Calculated properties

r2SCAN-L predicts that CaScZn2Ge2 in P-3m1 has a calculated band gap of 0.00 eV.

HSE06+D3(BJ) predicts that C12H16HgN2S8 in C2/m has a calculated band gap of 2.25 eV.